{"formula": "Zr2AuC(001) surface", "sg": "Cmcm", "case": "9.3-Å-thick slab", "xc": "HSE06", "remark": "doubtful: it includes the strain energy of another functional's geometry", "surface energy σ [J m-2]": 1.71}
{"formula": "ZrNbRu2", "sg": "Fm-3m", "xc": "PET-OMAD-S (machine-learned potential)", "formation energy per atom [eV/atom]": -0.40}
{"formula": "NbSiSe", "sg": "P4/nmm", "case": "As substituting for Si, 1 in 8", "xc": "rev-vdW-DF2", "density of electronic states g(E) within roughly 0.4 eV on either side of the Fermi level [states/eV per atom]": 0.420}
{"formula": "BaCdP2O7", "sg": "P-1", "xc": "PBEsol+D3(BJ)", "calculated maximum gap around the Fermi energy [eV]": 3.712, "calculated highest occupied to lowest unoccupied eigenvalue gap [eV]": 3.712}
{"formula": "Mg2Zn4SeTe5", "sg": "P3m1", "case": "neutral Zn-on-Te antisite (site 5 of 5), 36-atom cell", "xc": "r2SCAN+D3(BJ)-ATM", "remark": "doubtful", "net μ_spin per cell [Bohr magnetons]": 2}
{"formula": "YRh2B2C", "case": "thin film exposing the (100) face, approximately 8 Å thick, with Cu on the outermost Rh sites", "xc": "PBEsol", "workfunction [eV]": 4.15}
{"formula": "potassium sodium niobate", "sg": "P4/mmm", "xc": "HSE06", "a-axis lattice constant [Å]": 5.594, "c-axis length [Å]": 3.954, "volumetric mass density [g/cc]": 4.615, "average nearest-neighbor distance [Å]": 2.140, "Nb–neighbour distance averaged over the 6 closest atoms [Å]": 1.978, "measured": "Na0.5K0.5NbO3 (alloy, Amm2): density = 4.46 g/cm³ (ceramic, hot pressed, 98.9% dense)"}
{"formula": "ScTl2BiS4", "sg": "P2/m", "case": "Se substituting for S (6-fold site), 1 in 16", "xc": "optB88-vdW", "remark": "doubtful: it includes the strain energy of another functional's geometry", "substitutional energy [eV]": 0.40}
{"formula": "neptunium monosulfide", "sg": "Fm-3m", "xc": "OFR2", "magnetic moment per atom [μ_B/atom]": 1.85}
{"formula": "LaYNi2Ge4", "sg": "C2", "case": "As dopant on a Ge site (site 1 of 4), site fraction 1/16", "xc": "HSE06", "substitutional energy [eV]": -0.27}
{"formula": "ordered Ge1.5Si1.5N4", "sg": "P-6", "case": "neutral interstitial Si, supercell size: 28 atoms, reference: pure elements", "xc": "HSE06", "remark": "doubtful: it includes the strain energy of another functional's geometry", "formation energy [eV]": 3.34}
{"formula": "Si4C", "sg": "Imm2", "case": "neutral Cu at an interstitial site, carbon-rich, 30 atoms/cell", "xc": "r2SCAN+rVV10", "formation energy [eV]": 1.79}
{"formula": "Ag5SF4(100) surface", "sg": "I4/m", "case": "7.8-Å-thick slab", "xc": "OFR2", "workfunction [eV]": 5.55}
{"formula": "MgY2HfO6", "sg": "R3", "case": "neutral Y vacancy (site 2 of 2), 40-atom cell, from the pure elements", "xc": "r2SCAN+D3(BJ)-ATM", "remark": "doubtful: it includes the strain energy of another functional's geometry", "formation energy [eV]": 13.62}
{"formula": "cadmium silicon phosphide chalcopyrite", "case": "neutral missing P atom, periodic cell with 40 atoms", "xc": "r2SCAN", "avg. 1NN radial relaxation around the defect (+ outward, − inward) [Å]": -0.237, "maximum atomic displacement in the host lattice [Å]": 1.185}
{"formula": "cesium hexachlororuthenate(IV)", "sg": "Fm-3m", "case": "(110) surface plane, 10.7-Å-thick slab", "xc": "r2SCAN+D3(BJ)", "magnetic moment per atom [μ_B/atom]": 0.22}
{"formula": "potassium tin tribromide(100) surface", "sg": "Cmcm", "case": "4.3-Å-thick slab", "xc": "HSE06", "calculated band gap [eV]": 3.14}
{"formula": "At2Br", "case": "I dopant on a Br site in a sheet, site fraction 1/12", "xc": "MS1", "remark": "doubtful", "IP [eV]": 6.10}
{"formula": "NiCuSn2", "sg": "P-3m1", "case": "(11-20) surface, 8.0 Å film", "xc": "HSE06", "density of electronic states g(E) within roughly 0.2 eV on either side of the Fermi level [states/eV per atom]": 0.466}
{"formula": "InAl4P2As3(010) surface", "sg": "Cm", "case": "4.0-Å-thick slab", "xc": "HISS", "calculated minimum direct band gap [eV]": 3.139}
{"formula": "Pb2ZrTiO6", "sg": "Pmm2", "xc": "HSE06", "calculated maximum gap around the Fermi energy [eV]": 3.451, "calculated highest occupied to lowest unoccupied eigenvalue gap [eV]": 3.451}
{"formula": "Sc5RhAu4", "sg": "P4/mmm", "xc": "PBEsol", "density of electronic states g(E) within roughly 0.2 eV on either side of the Fermi level [states/eV per atom]": 0.736}
{"formula": "MgTiN2(10-10) surface", "sg": "R-3m", "case": "3.5-Å-thick slab", "xc": "LDA", "remark": "doubtful: it includes the strain energy of another functional's geometry", "surface energy σ [J m-2]": 2.59}
{"formula": "elpasolite Cs2NaBiF6", "xc": "MS1", "calculated maximum gap around the Fermi energy [eV]": 5.346, "calculated highest occupied to lowest unoccupied eigenvalue gap [eV]": 5.346}
{"formula": "Ni5AgIn9", "sg": "P31m", "case": "neutral missing In atom (next to 1 Ag, 6 In and 5 Ni), periodic cell with 30 atoms", "xc": "LDA", "density of electronic states g(E) within roughly 0.4 eV on either side of the Fermi level [states/eV per atom]": 0.370}
{"formula": "TaNb2Mo3", "sg": "Cmmm", "case": "(010) surface, 6.9 Å film", "xc": "PBEsol", "workfunction [eV]": 4.74}
{"formula": "Hf2TiN(100) surface", "sg": "Immm", "case": "11.3-Å-thick slab", "xc": "TASK", "density of electronic states g(E) within roughly 0.2 eV on either side of the Fermi level [states/eV per atom]": 0.705}
{"formula": "Au2Cu", "sg": "I4/mmm", "case": "Ga dopant on an Au site, site fraction 1/18", "xc": "HSE06", "substitutional energy [eV]": -0.23}
{"formula": "V4GaC3", "sg": "P63/mmc", "xc": "PBEsol", "density of electronic states g(E) within roughly 0.4 eV on either side of the Fermi level [states/eV per atom]": 0.405, "polycrystalline shear modulus in the Voigt-Reuss-Hill approximation [GPa]": 176.9, "Hill Young's modulus E_H [GPa]": 426.2, "C11 [GPa]": 487.2, "C12 [GPa]": 121.4, "C13 [GPa]": 134.9}
{"formula": "Ti5MoSe8", "sg": "P-1", "case": "two dopants in close proximity", "xc": "HSEsol", "remark": "doubtful: it includes the strain energy of another functional's geometry", "pairwise interaction energy ΔE_int (positive = repulsive) [eV]": 0.042}
{"formula": "CoAl", "sg": "P3m1", "case": "(11-20) surface, 5.3 Å film", "xc": "HSE03", "remark": "doubtful", "density of electronic states g(E) within roughly 0.2 eV on either side of the Fermi level [states/eV per atom]": 0.278, "spin polarization P close to the Fermi level [%]": 13.90}
{"formula": "ZrCuAl", "sg": "Imma", "xc": "r2SCAN", "a-axis lattice constant [Å]": 5.114, "cell length b [Å]": 5.244, "c-axis length [Å]": 7.238}